{"compound": "SrAuZnSn2", "space_group": "I-4m2", "method": "r²SCAN", "L* value": 80, "a*": -4, "colour coordinate b*": -1, "C*ab": 5}